Task: estimate the HSE06 ΔSCF on r2SCAN geometries result for interstitial Cu in zinc-blende GaAs [F-43m] (charge +1, atom: As with 1 Cu at 2.50 Å and 4 Ga at 2.50 Å, 2.5 Å from the defect) (remark: such values missed their lab check; one k-point can split like atoms by about 0.3 eV).
Answer: As 3d core-level shift relative to the perfect crystal 0.33 eV

Task: estimate the PBEsol ΔSCF on r2SCAN geometries result for an As substitutional on O in beta-Ga2O3 [C2/m, monoclinic] (charge -1, on the O site with 3 Ga at 1.84 to 1.94 Å, atom: As with 5 Ga at 2.25 to 2.73 Å and 4 O at 2.82 to 2.85 Å, part of the defect) (remark: such values missed their lab check).
Answer: As 3d core-level shift with respect to As_Ga in the +2 charge state -6.13 eV

Task: estimate the HSE06 ΔSCF on r2SCAN geometries result for the As–vacancy pair in cubic diamond (C) (charge -1, atom: As with 6 C at 1.99 Å, part of the defect) (remark: such values missed their lab check).
Answer: As 3d core-level shift with respect to As_C in the +1 charge state -3.18 eV

Task: estimate the PBEsol ΔSCF on HSE06 geometries result for an As atom (bonded to 1 Ga at 2.47 Å, 1 As at 2.49 Å and 1 In at 2.65 Å; 2.3 Å from the defect's centre; 1.0 Å into the In0.5Ga0.5As from the interface) at a regular As-As bond with added H (charge +1; 1.4 Å into the In0.5Ga0.5As from the interface) in a stack of Al2O3/As-terminated In0.5Ga0.5As(001) (remark: atoms' shifts narrowly missed their lab check; one small model of the interface; the alloy is an ordered stand-in).
Answer: As 3d XPS chemical shift relative to the average binding energy inside defect-free In0.5Ga0.5As 0.32 eV, initial-state part of ΔEB(As 3d) w.r.t. the mean EB of interior sites in In0.5Ga0.5As with the defect absent 0.30 eV and As 3d final-state shift vs. the average peak position in the interior of the pristine In0.5Ga0.5As 0.02 eV

Task: estimate the PBEsol ΔSCF on r2SCAN geometries result for an O substitutional on As in CuAu-I ordered InGaAs2 (In and Ga in alternate (001) planes (the real alloy is mostly random), charge +1, atom: As with 2 Ga at 2.41 to 2.49 Å and 2 In at 2.64 to 2.66 Å, 4.6 Å from the defect) (remark: such values missed their lab check; one k-point can split like atoms by about 0.3 eV).
Answer: As 3d core-level shift relative to the perfect crystal 0.33 eV

Q: What does PBEsol ΔSCF on r2SCAN geometries give for a vacancy of B next to interstitial H in cubic BAs [F-43m] (charge -2, atom: As with 1 H at 1.52 Å and 3 B at 2.05 Å, 1.5 Å from the defect) (remark: such values missed their lab check)?
A: The As 3d core-level shift relative to the perfect crystal is -0.87 eV.

Task: estimate the HSE06 ΔSCF on r2SCAN geometries result for a pair made of a B substitutional on Si and an As substitutional on Si in alpha-quartz SiO2 (charge 0, atom: As with 4 O at 1.64 to 1.71 Å, part of the defect) (remark: such values missed their lab check).
Answer: As 3d core-level shift with respect to As_Si in the +1 charge state -1.54 eV

Q: What does PBEsol ΔSCF on HSE06 geometries give for an As atom (bonded to 4 Ga at 2.45 to 2.46 Å; 7.6 Å into the GaAs from the interface) in a stack of Al2O3/Ga-terminated GaAs(001) (remark: atoms' shifts narrowly missed their lab check; one small model of the interface)?
A: The arsenic 3d binding energy minus its average over the interior of the GaAs is 0.00 eV, the arsenic 3d binding energy shift excluding final-state effects, measured from the average line inside the GaAs is 0.00 eV and the electronic relaxation contribution to the As 3d BE shift from the average over interior arsenic atoms of the GaAs is 0.00 eV.

Q: What does HSE06 ΔSCF give for an As atom (bonded to 4 Ga at 2.46 Å; 9.2 Å into the GaAs from the interface) in a stack of pseudomorphic AlAs layer on a GaAs(001) substrate (remark: atoms' shifts narrowly missed their lab check; one small model of the interface)?
A: The arsenic 3d binding energy minus its average over the interior of the GaAs is 0.00 eV.

Q: What does HSE06 ΔSCF on r2SCAN geometries give for a pair made of Ge at a substitutional site and As at a substitutional site in diamond cubic Si (charge +1, atom: As with 3 Si at 2.41 to 2.42 Å and 1 Ge at 2.48 Å, part of the defect) (remark: such values missed their lab check; one k-point can split like atoms by about 0.3 eV)?
A: The As 3d core-level shift with respect to As_Si in the +1 charge state is -0.06 eV.

Task: estimate the PBEsol ΔSCF on r2SCAN geometries result for an As substitutional on O in monoclinic ZrO2 [P2_1/c, monoclinic] (charge +1, on the O site with 3 Zr at 2.05 to 2.16 Å, atom: As with 2 O at 1.97 to 2.48 Å and 4 Zr at 2.54 to 2.79 Å, part of the defect) (remark: such values missed their lab check).
Answer: As 3d core-level shift with respect to As_Zr in the +1 charge state -3.60 eV